We ran HSE06 ΔSCF on r²SCAN+rVV10 geometries on a surface C atom (bonded to 3 H and Si; 0.5 Å below the surface's top heavy atom; one of 4 alike) of (101) surface of α-cristobalite SiO<sub>2</sub> with Si-CH<sub>3</sub> groups at a coverage of 4.9 nm⁻² (remark: its lab check passed, but had no case like this) and found that its C 1s core-electron binding energy (CEBE) relative to vacuum after calibration to a single measured line is 289.22 eV.

We ran r²SCAN ΔSCF on r²SCAN+rVV10 geometries on a C atom (in C4H10Ga; bonded to 2 H, C and Ga; one of 2 alike) of reacted GaEt3 (split into C4H10Ga (on Si) and C2H5 (on Si)) on clean Si(100)-p(2×2) surface with asymmetric dimers (adsorbate coverage of 0.85 per nm²) (remark: its lab check passed, but had no case like this; other products may be lower) and found that its binding energy E<sub>b</sub> of the carbon 1s level with respect to the vacuum level of the surface without adsorbates (calibrated to one measured line) is 288.73 eV.